Relaxed structures from a DFT study of Pb on B's site in Al7BN8 (Cm)

They can include metastable forms and reference structures, such as a clean host or a free molecule. Learned potentials proposed many of the starting structures, and made any amorphous part.

A periodic cell (Al42B5N48Pb, charge +1), relaxed in r2SCAN:
96
Lattice="9.7657 0 0.0055 4.8829 -9.1373 0.0027 -0.0177 0 -10.5579" pbc="T T T"
Al 0.002 -0.001 -10.554
Al 5.006 -6.081 -10.545
N 12.906 -6.097 -10.542
Al 9.889 -3.058 -10.543
N 8.024 -3.043 -10.545
N 3.117 -0.001 -10.506
Al 5.003 -0.001 -10.546
Al 2.486 -1.577 -9.753
Al 7.368 -7.564 -9.75
N 10.399 -7.585 -9.689
Al 12.253 -7.591 -9.692
N 5.516 -1.554 -9.692
Al 7.371 -1.549 -9.695
N 5.49 -7.632 -9.624
Al 2.487 -4.629 -9.649
N 10.373 -4.595 -9.623
N 5.49 -4.543 -9.626
Al 7.37 -4.511 -9.647
N 10.374 -1.508 -9.622
N 8.073 -7.357 -8.014
N 3.191 -1.785 -8.017
Al 4.812 -7.548 -7.891
Al 9.963 -7.544 -7.904
Al 4.946 -4.598 -7.856
Al 9.829 -4.541 -7.853
Al 5.08 -1.595 -7.907
Al 9.696 -1.59 -7.889
N 12.697 -7.489 -7.813
N 3.037 -4.773 -7.8
N 7.919 -4.368 -7.797
N 7.816 -1.651 -7.816
N 5.539 -6.117 -6.999
B 12.204 -6.086 -6.998
Al 7.374 -5.961 -6.984
N 10.596 -6.048 -6.99
Al 2.491 -3.18 -6.987
N 5.714 -3.089 -6.993
B 7.321 -3.056 -6.999
N 10.422 -3.021 -6.997
N 0.381 0 -7.013
Pb 2.525 -0.002 -7.029
N 5.434 -0.001 -6.989
Al 7.334 -0.002 -6.974
N 12.758 -6.098 -5.399
N 7.875 -3.043 -5.402
Al 4.884 -6.1 -5.274
N 8.002 -6.103 -5.257
N 3.12 -3.037 -5.261
Al 9.767 -3.039 -5.271
Al 9.887 -6.082 -5.246
Al 5.004 -3.058 -5.248
Al 4.985 -0.001 -5.169
N 7.905 -0.001 -5.222
Al 9.753 -0.001 -5.178
N 3.111 -0.001 -4.973
Al 2.501 -4.552 -4.37
N 5.503 -4.605 -4.364
Al 7.383 -4.588 -4.366
N 10.386 -4.534 -4.361
N 5.489 -7.603 -4.348
N 10.399 -7.595 -4.323
Al 12.255 -7.616 -4.333
N 5.517 -1.544 -4.326
Al 7.373 -1.524 -4.335
N 10.372 -1.535 -4.346
Al 7.369 -7.525 -4.242
Al 2.487 -1.615 -4.246
Al 4.959 -7.624 -2.558
Al 9.854 -7.587 -2.553
Al 4.967 -4.566 -2.587
Al 9.849 -4.573 -2.584
Al 4.971 -1.552 -2.556
Al 9.843 -1.515 -2.555
N 12.816 -7.743 -2.506
N 7.937 -7.455 -2.452
N 7.934 -4.687 -2.537
N 3.053 -4.454 -2.541
N 3.053 -1.686 -2.455
N 7.935 -1.398 -2.508
N 5.717 -6.088 -1.736
B 7.359 -6.065 -1.712
N 10.446 -6.072 -1.714
Al 12.281 -6.087 -1.706
B 2.477 -3.076 -1.715
N 5.563 -3.066 -1.717
Al 7.399 -3.053 -1.709
N 10.6 -3.05 -1.733
N 0.68 0 -1.71
Al 2.517 -0.002 -1.692
N 5.711 0 -1.742
B 7.353 -0.002 -1.724
N 7.876 -6.035 -0.16
N 2.994 -3.106 -0.163
N 7.893 -0.002 -0.133
Al 9.777 -6.075 -0.011
Al 4.894 -3.064 -0.014

A periodic cell (Al42B5N48Pb, charge -1), relaxed in r2SCAN with forces of up to 0.30 eV/Å left:
96
Lattice="9.7657 0 0.0055 4.8829 -9.1373 0.0027 -0.0177 0 -10.5579" pbc="T T T"
N 8.007 -9.136 -10.502
Al 5.019 -6.073 -10.538
Al 9.749 -6.088 -10.545
N 12.919 -6.083 -10.536
Al 4.867 -3.05 -10.55
N 8.036 -3.054 -10.538
Al 9.902 -3.063 -10.534
Al 0.033 0.001 -10.539
Al 5.014 0 -10.548
N 10.44 -7.598 -9.713
Al 12.274 -7.586 -9.693
Al 7.396 -7.535 -9.728
Al 2.514 -1.6 -9.73
Al 7.388 -1.551 -9.695
N 5.553 -1.54 -9.715
N 5.502 -7.621 -9.615
Al 2.499 -4.612 -9.627
N 10.377 -4.601 -9.612
N 5.496 -4.536 -9.616
Al 7.383 -4.527 -9.623
N 10.385 -1.514 -9.612
N 8.196 -7.111 -8.141
N 3.307 -2.015 -8.135
Al 4.8 -7.554 -7.872
Al 9.977 -7.523 -7.917
Al 5.092 -1.61 -7.918
Al 9.681 -1.582 -7.869
N 12.676 -7.457 -7.826
N 3.031 -4.815 -7.778
Al 4.93 -4.573 -7.844
Al 9.811 -4.566 -7.841
N 7.912 -4.318 -7.77
N 7.791 -1.679 -7.83
Pb 7.408 -9.135 -7.082
N 5.024 -9.136 -7.003
N 10.362 -9.136 -6.995
N 5.547 -6.107 -7.001
B 12.208 -6.094 -7.01
N 10.621 -6.044 -6.968
Al 7.394 -5.949 -7.011
Al 2.509 -3.187 -7.012
N 5.735 -3.092 -6.973
B 7.323 -3.042 -7.013
N 10.428 -3.029 -6.999
Al 7.445 0 -6.965
N 12.78 -6.104 -5.375
N 7.896 -3.032 -5.378
Al 4.899 -6.107 -5.273
N 8 -6.097 -5.259
Al 5.004 -3.054 -5.25
N 3.119 -3.04 -5.261
Al 9.782 -3.03 -5.27
Al 9.885 -6.083 -5.249
Al 4.985 0.001 -5.169
N 7.875 0 -5.16
Al 9.735 0 -5.191
N 3.163 -0.001 -4.856
Al 2.507 -4.557 -4.377
N 5.51 -4.604 -4.361
Al 7.39 -4.58 -4.374
N 10.392 -4.534 -4.358
N 5.493 -7.606 -4.339
Al 7.386 -7.55 -4.251
N 10.409 -7.576 -4.314
Al 12.254 -7.607 -4.314
Al 2.504 -1.587 -4.253
N 5.527 -1.558 -4.317
Al 7.372 -1.53 -4.317
N 10.377 -1.53 -4.337
Al 4.964 -7.621 -2.554
Al 9.843 -7.581 -2.557
Al 4.966 -4.564 -2.586
Al 9.848 -4.572 -2.582
N 3.054 -4.465 -2.552
Al 4.96 -1.555 -2.56
Al 9.85 -1.515 -2.552
N 12.82 -7.741 -2.485
N 7.935 -4.673 -2.549
N 7.94 -1.397 -2.488
N 7.928 -7.426 -2.444
N 3.044 -1.712 -2.446
N 5.574 -9.136 -1.705
N 10.595 -9.136 -1.748
N 5.711 -6.081 -1.737
B 7.37 -6.059 -1.714
N 10.444 -6.069 -1.703
Al 12.283 -6.082 -1.694
B 2.487 -3.08 -1.715
N 5.562 -3.066 -1.707
Al 7.4 -3.056 -1.696
N 10.595 -3.054 -1.732
Al 2.53 0 -1.701
B 7.367 -0.001 -1.716
N 7.868 -6.02 -0.2
N 2.986 -3.117 -0.2
N 7.925 -0.001 -0.129

A periodic cell (Al42B5N48Pb, atomic moments summing to 0.7 μB), relaxed in r2SCAN with forces of up to 0.23 eV/Å left:
96
Lattice="9.7657 0 0.0055 4.8829 -9.1373 0.0027 -0.0177 0 -10.5579" pbc="T T T"
Al 5.007 -6.078 -10.546
N 12.908 -6.092 -10.542
Al 9.891 -3.063 -10.541
N 8.026 -3.049 -10.545
Al 0.012 -0.002 -10.549
N 3.113 -0.002 -10.509
Al 5.002 -0.002 -10.549
Al 7.378 -7.553 -9.738
N 10.414 -7.593 -9.702
Al 12.259 -7.59 -9.694
Al 2.496 -1.59 -9.741
Al 7.375 -1.552 -9.698
N 5.531 -1.548 -9.706
N 5.491 -7.627 -9.624
Al 2.49 -4.623 -9.641
N 10.372 -4.6 -9.62
N 5.489 -4.541 -9.623
Al 7.373 -4.519 -9.639
N 10.374 -1.513 -9.62
N 8.122 -7.251 -8.069
N 3.239 -1.892 -8.073
Al 4.803 -7.554 -7.885
Al 9.961 -7.537 -7.911
Al 4.933 -4.587 -7.853
Al 5.078 -1.603 -7.915
Al 9.685 -1.586 -7.881
N 12.682 -7.476 -7.821
N 3.029 -4.795 -7.792
Al 9.816 -4.555 -7.849
N 7.911 -4.348 -7.788
N 7.799 -1.667 -7.825
Pb 2.524 -0.004 -7.053
N 5.538 -6.112 -7.006
B 12.203 -6.093 -7.005
Al 7.379 -5.961 -6.998
N 10.604 -6.049 -6.983
Al 2.497 -3.182 -7.003
N 5.721 -3.092 -6.987
B 7.319 -3.052 -7.007
N 10.421 -3.028 -7.003
N 0.268 0 -7.015
N 5.458 -0.002 -6.996
Al 7.38 -0.004 -6.971
N 12.766 -6.104 -5.391
N 7.883 -3.039 -5.395
Al 4.89 -6.106 -5.278
N 7.998 -6.103 -5.259
Al 9.882 -6.085 -5.25
Al 5 -3.058 -5.253
N 3.115 -3.041 -5.263
Al 9.772 -3.036 -5.276
Al 4.978 -0.002 -5.171
N 7.888 -0.002 -5.195
Al 9.743 -0.003 -5.191
N 3.134 -0.003 -4.908
Al 2.5 -4.557 -4.377
N 5.502 -4.606 -4.365
Al 7.383 -4.586 -4.374
N 10.385 -4.535 -4.363
N 5.486 -7.607 -4.347
N 10.402 -7.588 -4.322
Al 12.251 -7.614 -4.327
Al 2.491 -1.601 -4.252
N 5.519 -1.553 -4.325
Al 7.369 -1.528 -4.33
N 10.37 -1.535 -4.345
Al 7.374 -7.542 -4.249
Al 4.957 -7.624 -2.56
Al 9.843 -7.586 -2.56
Al 4.962 -4.567 -2.589
Al 9.844 -4.575 -2.587
Al 4.96 -1.555 -2.562
Al 9.842 -1.517 -2.557
N 12.814 -7.744 -2.499
N 7.93 -4.68 -2.546
N 3.049 -4.463 -2.549
N 3.043 -1.704 -2.453
N 7.934 -1.399 -2.501
N 7.927 -7.441 -2.449
N 5.712 -6.086 -1.739
B 7.361 -6.064 -1.715
N 10.441 -6.073 -1.712
Al 12.278 -6.087 -1.703
B 2.478 -3.08 -1.717
N 5.558 -3.067 -1.715
Al 7.395 -3.056 -1.705
N 10.594 -3.054 -1.736
N 0.681 -0.001 -1.712
Al 2.52 -0.004 -1.702
N 5.707 -0.001 -1.749
B 7.354 -0.003 -1.723
N 7.868 -6.031 -0.18
N 2.986 -3.113 -0.183
N 7.903 -0.003 -0.134
Al 9.768 -6.083 -0.003
Al 4.886 -3.058 -0.006

A periodic cell (Al105B14N120Pb, charge +1), relaxed in r2SCAN with forces of up to 0.18 eV/Å left:
240
Lattice="9.7746 -9.1373 5.2844 -9.7746 -9.1373 -5.2844 4.8652 -9.1373 -10.5552" pbc="T T T"
N -1.71 -20.063 -13.295
N -1.71 -16.487 -13.295
Al -4.962 -16.67 -13.171
Al 0.054 -22.885 -13.13
Al 0.053 -13.664 -13.13
N 0.831 -21.366 -12.269
Pb -2.363 -18.275 -12.308
N 0.542 -18.275 -12.265
N -4.248 -15.233 -12.276
N 0.831 -15.183 -12.269
Al -2.41 -15.082 -12.261
N 2.975 -21.335 -10.667
N 2.975 -15.214 -10.667
N -1.928 -12.179 -10.674
Al -4.922 -15.232 -10.554
Al -0.034 -12.177 -10.551
N 3.113 -24.371 -10.525
Al 0.118 -21.328 -10.52
Al 4.868 -21.326 -10.545
N 3.091 -18.275 -10.528
N -1.774 -15.243 -10.534
Al 0.118 -15.22 -10.52
Al 4.868 -15.223 -10.545
N 3.113 -12.178 -10.525
Al 4.856 -9.137 -10.541
Al 0.086 -18.274 -10.442
N -1.789 -18.275 -10.247
Al 2.437 -10.694 -9.655
N 5.488 -25.908 -9.619
Al 2.471 -22.88 -9.635
N 5.487 -22.824 -9.625
N 0.637 -19.809 -9.599
Al 2.508 -19.786 -9.622
N 5.468 -19.822 -9.626
Al 2.508 -16.764 -9.622
N -4.297 -16.734 -9.631
N 0.637 -16.74 -9.599
N 5.468 -16.727 -9.625
N -4.285 -13.742 -9.643
Al -2.405 -13.728 -9.636
N 0.589 -13.67 -9.626
Al 2.471 -13.669 -9.635
N 5.487 -13.725 -9.624
N 0.571 -10.681 -9.635
N 5.488 -10.641 -9.619
Al -2.417 -16.659 -9.513
Al 4.931 -22.841 -7.852
Al -4.826 -13.702 -7.863
Al 4.93 -13.709 -7.851
Al -4.822 -10.674 -7.865
Al 4.812 -10.742 -7.886
Al 0.048 -10.649 -7.853
N 3.016 -22.967 -7.793
N 7.909 -22.632 -7.792
N 7.903 -19.905 -7.79
Al 0.072 -19.821 -7.824
Al 4.942 -19.783 -7.842
Al 9.82 -19.799 -7.846
N 3.03 -19.674 -7.781
N 3.03 -16.876 -7.781
Al 4.942 -16.767 -7.841
Al 9.821 -16.75 -7.846
Al 0.072 -16.73 -7.824
N 7.903 -16.644 -7.79
N 7.909 -13.918 -7.793
N -1.861 -13.835 -7.795
Al 0.051 -13.719 -7.846
N 3.016 -13.582 -7.792
N -6.739 -10.787 -7.805
N 2.946 -10.814 -7.808
N -1.866 -10.535 -7.8
N 2.946 -7.461 -7.808
N -1.852 -16.594 -7.723
N 0.649 -21.332 -6.971
Al 2.487 -21.321 -6.967
N 5.688 -21.316 -7.008
B 7.327 -21.29 -7.003
N 10.416 -21.303 -6.976
N 0.809 -18.275 -7.002
B 2.446 -18.275 -6.984
N 5.527 -18.275 -6.981
Al 7.362 -18.275 -6.968
N 10.577 -18.275 -6.999
B 7.327 -15.259 -7.003
N -4.078 -15.231 -7.007
B -2.438 -15.228 -6.962
N 0.649 -15.218 -6.972
Al 2.487 -15.229 -6.967
N 5.688 -15.233 -7.008
N 10.417 -15.246 -6.977
Al 7.365 -12.331 -6.977
B -7.316 -12.209 -7.02
N -4.232 -12.19 -7.013
Al -2.395 -12.186 -6.985
N 0.788 -12.188 -7.006
B 2.403 -12.186 -6.998
N 5.527 -12.179 -6.991
N -4.076 -9.136 -7.027
B -2.441 -9.137 -7.01
N 0.637 -9.137 -6.996
Al 2.473 -9.137 -6.977
N 5.259 -9.137 -7.007
N -6.782 -12.23 -5.464
N 2.968 -18.274 -5.393
N 12.731 -18.275 -5.374
N -1.919 -15.221 -5.372
N 7.846 -15.233 -5.39
N 2.954 -12.173 -5.397
N -1.9 -9.137 -5.417
N 2.953 -6.101 -5.397
Al 4.867 -18.274 -5.268
Al 9.864 -18.274 -5.251
Al -0.018 -15.228 -5.259
Al 9.741 -15.235 -5.267
Al -4.879 -12.196 -5.299
N -1.76 -12.195 -5.26
Al 0.107 -12.195 -5.252
Al 4.853 -12.18 -5.27
Al -4.74 -9.137 -5.268
Al -0.011 -9.137 -5.28
Al 0.106 -6.08 -5.252
N 3.129 -21.326 -5.247
Al 5.004 -21.321 -5.249
Al 0.122 -18.275 -5.24
N 7.996 -18.274 -5.247
N 3.128 -15.223 -5.247
Al 5.004 -15.228 -5.249
N 8 -12.169 -5.25
N -6.637 -9.137 -5.241
N 3.023 -9.137 -5.216
Al 4.859 -9.137 -5.172
Al -7.276 -10.711 -4.487
Al -7.275 -7.563 -4.487
Al 2.489 -19.831 -4.363
N 5.486 -19.773 -4.354
Al 7.363 -19.763 -4.358
N 5.486 -16.775 -4.354
Al 7.364 -16.786 -4.357
Al 2.489 -16.717 -4.363
N 10.346 -16.731 -4.35
Al 12.212 -16.718 -4.371
N -4.286 -13.683 -4.351
Al -2.401 -13.67 -4.353
Al 2.481 -13.734 -4.367
N 5.489 -13.67 -4.358
Al 7.369 -13.684 -4.352
N -4.229 -10.691 -4.403
Al -2.36 -10.688 -4.392
N -4.23 -7.583 -4.403
Al -2.361 -7.586 -4.392
Al 2.48 -4.54 -4.367
N 0.608 -19.823 -4.347
Al -2.397 -16.783 -4.349
N 0.608 -16.726 -4.347
N 0.604 -13.731 -4.349
N 10.363 -13.741 -4.342
N 5.478 -10.678 -4.347
N 0.564 -10.643 -4.346
Al 2.434 -10.643 -4.342
N 0.564 -7.631 -4.346
Al 2.434 -7.631 -4.342
N 0.603 -4.544 -4.349
Al 7.357 -10.753 -4.229
Al 0.073 -16.764 -2.571
Al 9.823 -16.763 -2.568
Al 4.952 -16.737 -2.58
Al 0.07 -13.695 -2.575
Al 4.949 -13.708 -2.579
Al 9.825 -13.693 -2.562
Al -4.682 -10.739 -2.627
Al 0.043 -10.671 -2.564
Al 4.931 -10.648 -2.556
Al 0.043 -7.603 -2.564
Al 4.932 -7.625 -2.556
Al -4.682 -7.536 -2.627
Al 0.069 -4.579 -2.575
N -1.844 -16.882 -2.508
N 7.909 -16.876 -2.515
N 3.036 -16.624 -2.52
N 3.031 -13.816 -2.533
N -1.845 -13.586 -2.51
N 7.914 -13.576 -2.511
N -1.883 -10.78 -2.515
N 3.019 -10.531 -2.515
N 3.019 -7.742 -2.515
N -1.883 -7.494 -2.515
N -1.846 -4.689 -2.51
N 3.031 -4.458 -2.533
N 7.923 -10.817 -2.439
N 0.662 -18.274 -1.697
Al 2.505 -18.274 -1.709
Al -2.384 -15.236 -1.698
N 0.819 -15.225 -1.733
B 2.458 -15.202 -1.736
N 5.542 -15.221 -1.728
Al 7.379 -15.225 -1.701
N 10.563 -15.224 -1.721
B 12.178 -15.226 -1.714
B -2.422 -12.22 -1.698
N 0.648 -12.181 -1.71
Al 2.489 -12.178 -1.701
N 5.696 -12.18 -1.723
B 7.336 -12.182 -1.677
Al -2.419 -9.137 -1.695
N 0.803 -9.137 -1.729
B 2.438 -9.137 -1.708
N 5.538 -9.137 -1.706
Al 7.38 -9.137 -1.664
B -2.422 -6.054 -1.697
N 0.648 -6.093 -1.709
Al 2.489 -6.096 -1.701
Al -2.384 -3.038 -1.698
N 0.819 -3.049 -1.733
N 2.993 -15.182 -0.18
N 7.855 -12.19 -0.087
N 2.971 -9.137 -0.117
Al 0.121 -15.22 0.019
Al 4.896 -15.216 -0.014
N 8.014 -15.216 0.024
N 3.13 -12.167 0.022
Al 5.007 -12.177 0.032
Al 9.757 -12.184 0.026
Al 0.116 -9.137 0.028
Al 4.874 -9.137 0.014
N 3.13 -6.107 0.022
Al 5.007 -6.098 0.032
Al 0.121 -3.054 0.019
N 8.02 -9.137 0.053
Al 2.502 -13.653 0.908
N 5.489 -13.729 0.933
Al 7.374 -13.741 0.931
Al 2.488 -10.684 0.92
N 5.496 -10.632 0.933
Al 7.378 -10.628 0.936
Al 2.488 -7.59 0.92
N 5.496 -7.642 0.933
Al 2.501 -4.621 0.908
Al 9.848 -10.648 2.714
N 7.93 -10.53 2.776
B 7.342 -9.137 3.572

A periodic cell (Al105B14N120Pb, charge -1), relaxed in r2SCAN:
240
Lattice="9.7746 -9.1373 5.2844 -9.7746 -9.1373 -5.2844 4.8652 -9.1373 -10.5552" pbc="T T T"
N -1.611 -20.304 -13.419
N -1.609 -16.243 -13.421
Al -4.992 -16.661 -13.173
Al 0.035 -22.861 -13.128
Al 0.034 -13.69 -13.127
Pb -2.429 -18.273 -12.374
N 0.869 -21.366 -12.265
N 0.523 -18.275 -12.284
N -4.244 -15.227 -12.28
N 0.87 -15.183 -12.265
Al -2.396 -15.066 -12.283
N 2.999 -21.33 -10.667
N 2.999 -15.219 -10.667
N -1.926 -12.173 -10.666
Al -4.919 -15.238 -10.563
Al -0.033 -12.184 -10.558
N 3.12 -24.359 -10.54
Al 0.118 -21.319 -10.533
Al 4.884 -21.329 -10.543
N 3.098 -18.274 -10.54
N -1.772 -15.24 -10.539
Al 0.118 -15.23 -10.533
Al 4.884 -15.22 -10.542
N 3.12 -12.19 -10.54
Al 4.871 -9.137 -10.525
Al 0.046 -18.275 -10.448
N -1.763 -18.276 -10.124
N 0.571 -10.685 -9.65
Al 2.436 -10.71 -9.665
N 5.494 -25.9 -9.62
Al 2.478 -22.87 -9.643
N 5.502 -22.826 -9.625
N 0.654 -19.811 -9.611
Al 2.512 -19.783 -9.634
N 5.475 -19.818 -9.627
Al 2.512 -16.766 -9.633
N -4.307 -16.736 -9.635
N 0.654 -16.739 -9.611
N 5.475 -16.731 -9.627
N -4.284 -13.74 -9.647
Al -2.403 -13.732 -9.64
N 0.595 -13.677 -9.634
Al 2.479 -13.679 -9.642
N 5.503 -13.724 -9.625
N 5.494 -10.65 -9.62
Al -2.417 -16.677 -9.523
Al 4.936 -22.838 -7.853
Al -4.819 -13.698 -7.866
Al 0.049 -13.728 -7.855
Al 4.936 -13.713 -7.853
Al 4.783 -10.752 -7.889
Al -4.813 -10.67 -7.865
N 3.018 -22.938 -7.804
N 7.895 -22.569 -7.769
N 7.908 -19.887 -7.793
Al 0.06 -19.817 -7.847
Al 4.94 -19.78 -7.844
Al 9.823 -19.802 -7.846
N 3.031 -19.666 -7.789
N 3.031 -16.884 -7.789
Al 4.94 -16.77 -7.845
Al 0.06 -16.732 -7.847
N 7.908 -16.663 -7.793
Al 9.823 -16.748 -7.847
N 7.896 -13.98 -7.769
N -1.86 -13.832 -7.798
N 3.019 -13.611 -7.804
N 2.912 -10.897 -7.834
N -6.731 -10.778 -7.816
Al 0.095 -10.64 -7.85
N -1.835 -10.532 -7.798
N 2.912 -7.378 -7.834
N -1.863 -16.567 -7.712
N 0.646 -21.321 -6.977
Al 2.485 -21.309 -6.974
N 5.682 -21.305 -7.01
B 7.334 -21.285 -7.012
N 10.418 -21.313 -6.987
N 0.802 -18.275 -7.011
B 2.445 -18.275 -6.998
N 5.528 -18.275 -6.982
Al 7.365 -18.275 -6.968
N 10.583 -18.275 -7.002
B 7.334 -15.265 -7.012
N -4.081 -15.228 -7.005
B -2.435 -15.235 -6.964
N 0.646 -15.229 -6.977
Al 2.486 -15.241 -6.975
N 5.682 -15.246 -7.01
N 10.418 -15.237 -6.987
Al 7.378 -12.347 -6.998
B -7.305 -12.215 -7.023
N -4.224 -12.187 -7.013
Al -2.384 -12.181 -6.987
N 0.779 -12.209 -7.008
B 2.393 -12.197 -7.031
N 5.53 -12.186 -6.997
N -4.054 -9.137 -7.032
B -2.408 -9.137 -7.01
N 0.73 -9.137 -7.005
Al 2.644 -9.137 -6.974
N 4.882 -9.138 -7.024
N -6.781 -12.232 -5.52
N 2.969 -18.274 -5.402
N 12.738 -18.274 -5.368
N -1.921 -15.216 -5.363
N 7.849 -15.239 -5.382
N 2.953 -12.18 -5.397
N -1.842 -9.137 -5.435
N 2.953 -6.094 -5.396
N 3.13 -21.316 -5.253
Al 5.008 -21.319 -5.252
Al 4.872 -18.275 -5.267
Al 9.866 -18.274 -5.254
Al -0.019 -15.23 -5.264
N 3.13 -15.233 -5.253
Al 5.008 -15.23 -5.252
Al 9.741 -15.229 -5.274
Al -4.879 -12.175 -5.29
N -1.75 -12.202 -5.262
Al 0.112 -12.204 -5.255
Al 4.855 -12.174 -5.279
N 8.002 -12.173 -5.254
Al -4.72 -9.138 -5.267
Al 0.054 -9.137 -5.297
Al 0.112 -6.07 -5.255
Al 0.118 -18.275 -5.249
N 7.998 -18.275 -5.247
N -6.622 -9.138 -5.236
Al 4.816 -9.137 -5.183
N 2.97 -9.137 -5.141
Al -7.255 -10.734 -4.473
Al -7.254 -7.541 -4.473
N 0.607 -19.82 -4.352
Al 2.49 -19.826 -4.365
N 5.496 -19.773 -4.355
Al 7.379 -19.764 -4.35
Al -2.396 -16.782 -4.353
N 5.496 -16.777 -4.356
N 0.607 -16.729 -4.351
Al 2.49 -16.723 -4.364
N 10.345 -16.727 -4.365
Al 12.209 -16.701 -4.38
N -4.293 -13.677 -4.35
Al -2.406 -13.663 -4.352
N 0.612 -13.739 -4.353
Al 2.489 -13.736 -4.378
N 5.49 -13.671 -4.363
Al 7.37 -13.681 -4.356
N -4.175 -10.68 -4.423
Al -2.323 -10.677 -4.403
N 5.468 -10.676 -4.35
N -4.173 -7.596 -4.423
Al -2.322 -7.597 -4.404
N 0.612 -4.535 -4.352
Al 2.489 -4.538 -4.378
Al 7.379 -16.785 -4.35
N 10.369 -13.735 -4.35
N 0.559 -10.66 -4.338
Al 2.427 -10.657 -4.325
N 0.559 -7.615 -4.338
Al 2.427 -7.617 -4.325
Al 7.357 -10.736 -4.238
Al -4.696 -10.765 -2.655
Al -4.695 -7.51 -2.655
Al 0.077 -16.766 -2.57
Al 9.87 -16.772 -2.565
Al 4.962 -16.741 -2.58
Al 0.077 -13.696 -2.58
Al 4.956 -13.712 -2.582
Al 9.822 -13.684 -2.571
Al 0.046 -10.67 -2.559
Al 4.935 -10.65 -2.562
Al 0.046 -7.604 -2.559
Al 4.935 -7.624 -2.562
Al 0.077 -4.579 -2.579
N -1.842 -16.882 -2.511
N 7.939 -16.879 -2.513
N 3.044 -16.634 -2.532
N 3.038 -13.81 -2.549
N -1.832 -13.584 -2.519
N 7.914 -13.579 -2.514
N -1.868 -10.774 -2.516
N 3.023 -10.539 -2.498
N 3.023 -7.736 -2.498
N -1.868 -7.501 -2.517
N -1.832 -4.69 -2.518
N 3.038 -4.464 -2.548
N 7.911 -10.844 -2.427
N 0.665 -18.275 -1.693
Al 2.512 -18.274 -1.698
Al -2.382 -15.228 -1.708
N 0.82 -15.225 -1.744
B 2.47 -15.196 -1.739
N 5.55 -15.224 -1.729
Al 7.39 -15.23 -1.702
N 10.554 -15.203 -1.724
B 12.168 -15.215 -1.746
B -2.412 -12.217 -1.696
N 0.657 -12.184 -1.709
Al 2.498 -12.185 -1.695
N 5.693 -12.183 -1.72
B 7.339 -12.176 -1.68
Al -2.44 -9.137 -1.703
N 0.815 -9.137 -1.729
B 2.448 -9.137 -1.704
N 5.54 -9.137 -1.708
Al 7.382 -9.137 -1.685
B -2.411 -6.057 -1.696
N 0.657 -6.091 -1.709
Al 2.498 -6.089 -1.696
Al -2.382 -3.046 -1.708
N 0.821 -3.05 -1.744
N 2.993 -15.181 -0.237
N 7.853 -12.195 -0.078
N 2.978 -9.137 -0.112
Al 0.132 -15.221 0.015
Al 4.896 -15.238 -0.005
N 8.024 -15.209 0.022
N 3.13 -12.176 0.031
Al 5.006 -12.184 0.033
Al 9.755 -12.182 0.021
Al 0.118 -9.137 0.021
Al 4.879 -9.137 0.01
N 8.015 -9.137 0.043
N 3.13 -6.1 0.031
Al 5.006 -6.091 0.032
Al 0.132 -3.055 0.015
Al 2.521 -13.679 0.921
N 5.481 -13.736 0.935
Al 7.368 -13.748 0.933
Al 2.494 -10.685 0.923
N 5.497 -10.634 0.93
Al 7.379 -10.63 0.932
Al 2.495 -7.59 0.923
N 5.497 -7.64 0.93
Al 2.521 -4.597 0.921
Al 9.852 -10.646 2.714
N 7.932 -10.53 2.773
B 7.347 -9.137 3.574
